Computed values

Compound  System  Theory  Remark  Result
MoCl5 adsorbed on the clean TiN(100) surface  molecularly adsorbed at 0.86 per nm²  r2SCAN+rVV10  -  shortest interfacial Cl-Ti bond, adsorbate Cl to substrate Ti 2.43 Å; shortest interfacial Mo-N bond, adsorbate Mo to substrate N 2.24 Å; largest Mo-Cl bond length change, adsorbed minus free molecule 0.224 Å
SiCl4 on bare TiO2 anatase (101)  molecularly adsorbed at 0.86 per nm²  r2SCAN+rVV10  at best metastable, as a reacted form is lower in r2SCAN+rVV10  shortest interfacial Cl-Ti bond, adsorbate Cl to substrate Ti 3.03 Å; largest Si-Cl bond length change, adsorbed minus free molecule 0.019 Å